[r2SCAN on r2SCAN+rVV10 geometries] HfO2 (amorphous, 6.7 surface OH per nm²), surface O atom (bonded to 2 Hf, and to Al of the adsorbate; 1.4 Å below the adsorbate-free surface's top heavy atom) beside the adsorbed product of the step O-AlMe2* + H2O → O-AlMe(OH)* + CH4 (earlier: AlMe3 monomer binds at O-H and loses Me as CH4), adsorbed at a surface density of 0.84 × 10¹⁴ per cm² (remark: one small patch, and a learned potential made the glass; the product may have lower forms): Bader effective charge of oxygen in the ground state = -1.45 e, Bader charge on core-ionised O, counting the hole's positive charge = -0.84 e